First-principles data

When the recoil ejection of HfF from the surface of hydroxylated monoclinic HfO$_{2}$($\bar{1}$11) (2.3 terminal and 2.3 bridging OH per nm²) with OH replaced by F at 4.6 per nm² (kick along the outward normal to the group HfF as a whole with ligands that it shared with its neighbours, which has 5 Hf-O, 1 Hf-F and 1 F-Hf bonds to the surface and whose Hf lies 1.19 Å below the highest atom, 1.31 nm² cell at 0 K) is calculated with r²SCAN, the mean hafnium-oxygen bond length to the surface before the kick is 2.12 Å, the interatomic distance in the Hf–F bond to the surface before momentum transfer is 2.57 Å, the interatomic distance in the F–Hf bond to the surface before momentum transfer is 2.12 Å, the Hf–F distance inside the group before the recoil kick is 2.15 Å, the total QTAIM charge of the group prior to recoil is 1.93 e and the q(Hf) of the kicked atom (Bader partitioning, before recoil) is 2.68 e.